Calculated properties

| Crystal | Theory | Remark | Thermodynamic threshold energy at 0 K [eV] |
|---|---|---|---|
| the gas-phase dissociative ionization e⁻ + RhH(PF3)2 → RhH(PF3)⁺ + PF3 + 2 e⁻ | PBE0-D3(BJ)//ωB97X-D3(BJ) | not checked against measurements | 9.49 |